{"compound": "Zr6AlC4", "space_group": "P21/m", "system": "neutral Al vacancy, 44-atom cell, from the pure elements", "method": "r2SCAN+SOC", "remark": "doubtful: it includes the strain energy of another functional's geometry", "defect formation energy [eV]": 2.24}
{"compound": "Ag2CuSnTe4", "space_group": "I-42m, tetragonal", "system": "neutral tin-on-copper antisite defect (Sn_Cu), 32-atom cell, from the pure elements", "method": "SevenNet-l3i5 (machine-learned potential)", "defect formation energy [eV]": -0.25}
{"compound": "Sc2HfRu3", "space_group": "P-3m1, trigonal", "system": "neutral ruthenium monovacancy (V_Ru) (next to 4 Hf and 4 Sc), 36-atom cell, from the pure elements", "method": "DFT-PBEsol", "defect formation energy [eV]": 1.99}
{"compound": "Ag2SnSiTe4", "space_group": "Fmm2, orthorhombic", "system": "neutral native silver interstitial (Ag_i), 32-atom cell, from the pure elements", "method": "r2SCAN+rVV10+SOC", "remark": "doubtful: it includes the strain energy of another functional's geometry", "defect formation energy [eV]": 1.02}